r²SCAN gives (101̄0) cleavage through a layer of substitutional Be on Al sites in hexagonal aluminum nitride [P6₃mc, #186] (wurtzite structure, 1.62 Be per nm² or 1 per 4 primitive cells of the plane, neutral cell, cut between atomic planes 1.79 Å apart, with Al and N outermost on both sides) a max. atomic magnetic moment (rigid opening displacement δ = 0.25 Å) of 0.54 Bohr magnetons, a max. atomic magnetic moment (rigid opening displacement δ = 0.45 Å) of 0.55 Bohr magnetons, a max. atomic magnetic moment (rigid opening displacement δ = 0.65 Å) of 0.55 Bohr magnetons, a max. atomic magnetic moment (rigid opening displacement δ = 0.9 Å) of 0.55 Bohr magnetons, a max. atomic magnetic moment (rigid opening displacement δ = 1.4 Å) of 0.55 Bohr magnetons and a max. atomic magnetic moment (rigid opening displacement δ = 2.2 Å) of 0.55 Bohr magnetons.
ωB97X-D3(BJ) gives gaseous Bi(OMe)⁻ (doublet, anion of: methoxobismuth) a Bi–O interatomic distance of 2.152 Å.